crystal; symmetry; case; theory; density of states within about 0.2 eV of the Fermi energy [states/eV per atom]
W6Mo(100) slab; #12; 9.0 Å thick film; DFT-r2SCAN; 0.633